We ran HSE on cubic Al1 Ga3 Ge4 Pt4 (space group No. 215) ([001] axis strained uniaxially by -1%) and found that its calculated energy band gap is 0.00 eV.
We ran TM on rhombohedral S2 Se2 Sn5 Te1 (space group No. 160) (lattice parameters set to Ge₅S₂Se₂Te values) and found that its calculated energy band gap is 0.00 eV.
When tetragonal Cu1 Pd1 Pt1 Sn1 (space group No. 119) is calculated with r²SCAN, the formation energy is -0.39 eV per atom.
When hexagonal Al5 Cu1 Ti4 (space group No. 187) is calculated with MACE-MPA-0 (machine-learned potential), the volume per atom is 15.9 Å^3/atom.
We ran r²SCAN on Zr6CN5 (space group P-31m) and found that its formation energy is -1.74 eV per atom.
We ran HSE on trigonal C3 Nb1 Si1 Ta1 (space group No. 156) and found that its softest optical mode frequency at q = 0 (negative if unstable) is 78.71 1/cm.
We ran r²SCAN on monoclinic Hf1 K2 Li2 Se4 (space group No. 12) and found that its softest optical mode frequency at q = 0 (negative if unstable) is 56.71 1/cm.
We ran WC on CaO (space group P63/mmc) and found that its calculated energy band gap is 3.10 eV. As measured, CaO (Fm-3m) has a band gap of 6.9 eV (direct, from optical data).
When tetragonal Cs1 K2 O4 Sb1 (space group No. 82) is calculated with DSH, the calculated energy band gap is 6.88 eV.
We ran PET-OMat-S (machine-learned potential) on tetragonal Ge1 In1 Mn2 (space group No. 107) and found that its Voigt–Reuss–Hill shear modulus is 54.50 GPa, its isotropic Young's modulus in the Voigt–Reuss–Hill (VRH) scheme is 131.1 GPa, its elastic stiffness coefficient c11 is 150.0 GPa, its elastic stiffness coefficient c12 is 32.81 GPa, its elastic stiffness coefficient c13 is 45.13 GPa and its elastic stiffness coefficient c33 is 116.9 GPa.
When monoclinic Cs2 S3 Si1 (space group No. 12) is calculated with r²SCAN+D4, the softest optical mode frequency at q = 0 (negative if unstable) is 28.38 1/cm, the average electronic part of the relative permittivity is 3.318 and the orientationally averaged refractive index in the long-wavelength limit is 1.821.
We ran PET-MAD-S 1.6+D3(BJ) (machine-learned potential) on monoclinic As1 Cl1 Se1 (space group No. 12) and found that its formation energy is -0.44 eV per atom.